Calculated properties

Formula, Functional, Remark, Activation energy for migration of the Ga–vacancy pair on Cu sites [eV]
Ga diffusion in bulk fcc Cu, PBEsol, the same calculation in r2SCAN missed its lab check, 0.84